First-principles data

MACE-MPA-0 (machine-learned potential) gives Ta₂WGeSi₄ (Pmm2, #25) a lowest optical phonon frequency at Γ (imaginary shown as negative) of -59.62 cm⁻¹. r2SCAN+rVV10 predicts that W₂NbCrN₄ (P3m1, #156) (remark: doubtful: it includes the strain energy of another functional's geometry) has a formation energy from the elements of -0.63 eV per atom. GGA-PBE predicts that a sheet of MoReS₄ (both in-plane lattice constants changed by -1.6%) has a WF of 4.48 eV. GGA-PBEsol gives cubic CsGeCl₃ (Pm-3m, #221) a K_0 of 31 GPa. rev-vdW-DF2 predicts that MgSnSSe (P-6m2, #187) (P = 1.5 GPa) has a calculated min. direct gap of 0.385 eV. GGA-PBEsol gives Hf₆C₅N (P-3m1, #164) a volume of 12.1 Å^3/atom. PET-OMAD-S (machine-learned potential) gives PtNiSi2 (Pmc21) a volume of 13.3 Å^3/atom. DFT-LDA predicts that ordered BeI₁.₂₅Br₀.₇₅ (P1, #1) (under biaxial strain of -1.5% in the (001) plane) has an electron effective mass m* of 0.45 m₀. PBEsol+D3(BJ) gives HgCd₂SeTe₂ (I-4m2, #119) a C44 of 19.23 GPa, a Poisson's ratio (Voigt–Reuss–Hill average) of 0.382, a longitudinal acoustic velocity (polycrystalline average) of 3.235 km/s, a transverse acoustic velocity v_T in polycrystalline form of 1.413 km/s and a Debye temperature from elastic constants of 149.9 K. GGA-PBEsol gives ordered Mg₀.₅Cd₀.₅Te (R3m, #160) (biaxially strained by -3% in the (0001) plane, cell otherwise fixed) an average nearest-neighbor distance ⟨d_NN⟩ of 2.738 Å, a minimum first-shell coordination distance d_min of Te of 2.727 Å and a longest Te bond length in the first coordination shell of 2.764 Å. SevenNet-0 (machine-learned potential) predicts that Ag₆BSi₂ (P-62m, #189) has a K_0 of 68 GPa. SevenNet-0 (machine-learned potential) gives NaLaTiNbO6 (F-43m) a volume of 12.6 Å^3/atom. GGA-PBEsol gives PdNiSi (Amm2, #38) a lattice parameter a of 3.191 Å, a b-axis lattice constant of 11.21 Å, a length of lattice vector c of 6.299 Å, a ρ_calc of 8.543 g cm⁻³ and an average nearest-neighbor distance ⟨d_NN⟩ of 2.339 Å. r2SCAN meta-GGA predicts that Na₄B₂O₅ (C2/c, #15) (under biaxial strain of -1% in the (100) plane) has a calculated energy band gap of 4.37 eV. optB86b-vdW gives TiSnS4 (P-3m1) (+2.4% biaxial strain in the (0001) plane) (remark: without LO-TO splitting) an ω_max(Γ) of 349 cm⁻¹. MACE-MPA-0+D3(BJ) (machine-learned potential) predicts that ordered MoSe₁.₅Te₀.₅ (P3m1, #156) (biaxially strained by -3% in the (0001) plane, cell otherwise fixed) has an energy difference ΔE with respect to the unstrained lattice of 22.82 meV/atom and a mean in-plane stress (negative in compression) of -6.232 GPa. GGA-PBEsol predicts that ordered Ta₀.₅Nb₀.₅N (P-6m2, #187) (+3.6% shear, axes [1-100] and [0001]) has a near-Fermi-level density of states (DOS, window half-width ≈ 0.2 eV) of 0.195 states/eV per atom, a Fermi-surface average of v_F of 4.557 10⁵ m/s, an energy difference ΔE with respect to the unstrained lattice of 9.286 meV/atom and a shearing stress of 7.912 GPa. r2SCAN meta-GGA predicts that a sheet of TiSSe (in the MoSSe lattice) has a CBM depth below vacuum of 5.62 eV. PBE+D3 predicts that ordered Sn₀.₅Si₁.₅GeC (Amm2, #38) has a near-Fermi-level density of states (DOS, window half-width ≈ 0.2 eV) of 0.209 states/eV per atom. GGA-PBEsol gives CuMn2SbSe4 (Cm) a largest atomic spin magnetic moment of 3.925 μB. GFN1-xTB (tight binding) predicts that Ga₃PAs₂ (P3m1, #156) has a G_VRH of 31.59 GPa, a Hill-averaged Young's modulus of 80.76 GPa, a C11 of 108.0 GPa, a C12 of 41.13 GPa, a C13 of 33.63 GPa and a C33 of 113.4 GPa. SevenNet-0 (machine-learned potential) predicts that a sheet of MoSe₂ (+2.4% in-plane uniaxial strain perpendicular to the shortest lattice vector, other dimensions fixed) has an energy difference ΔE with respect to the unstrained lattice of 4.891 meV/atom and a σ_2D (uniaxial, tensile positive) of 2.037 N/m. PBE+U predicts that GdNiAg12 (Fm-3c) has a lattice parameter a of 12.94 Å. GGA-PBEsol gives a sheet of BP a CBM depth below vacuum of 4.30 eV. GGA-PBE gives Fe5Pt3Ni2 (P4/mmm) (+0.75% uniaxial strain along [100]) a near-Fermi-level density of states (DOS, window half-width ≈ 0.2 eV) of 0.690 states/eV per atom, a near-E_F spin polarization of -51.63 % and a largest atomic spin magnetic moment of 2.912 μB. revPBE gives 3C-SiC (under biaxial strain of +1.5% in the (001) plane) an electron effective mass m* of 0.30 m₀. In the lab, unstrained SiC (zincblende, F-43m) shows an electron mass of 0.31 m_e. GGA-PBEsol gives half-Heusler ThNiSn (remark: doubtful: the gap is so narrow that the bands may be inverted) an electron effective mass m* of 0.27 m₀. DFT-LDA predicts that 1T-HfS₂ (P-3m1, #164) (under biaxial strain of -2% in the (0001) plane) has an energy difference ΔE with respect to the unstrained lattice of 9.875 meV/atom and a mean in-plane stress (negative in compression) of -3.991 GPa. r2SCAN meta-GGA gives Ti₃Mo₃Si₄ (Amm2, #38) (remark: doubtful: it includes the strain energy of another functional's geometry) a formation energy from the elements of -0.60 eV per atom. GGA-PBE predicts that MnFePd₃Ni₃ (Amm2, #38) (-0.75% [010] uniaxial strain) has a near-Fermi-level density of states (DOS, window half-width ≈ 0.2 eV) of 0.701 states/eV per atom, a near-E_F spin polarization of -49.35 %, a largest atomic spin magnetic moment of 3.674 μB, an energy difference ΔE with respect to the unstrained lattice of 0.314 meV/atom and a uniaxial stress (tension positive) of -1.031 GPa. HSE06 hybrid DFT gives Mn₂BiI (P3m1, #156) a calculated energy band gap of 1.16 eV. mBJ predicts that CuPt-ordered GaP₀.₅As₀.₅ has a calculated min. direct gap of 1.746 eV. In experiments on GaP0.5As0.5 (alloy, F-43m), the smallest direct gap is 2.04 eV (polycrystal, 1e+17 carriers per cm³, 300 K, electroreflectance).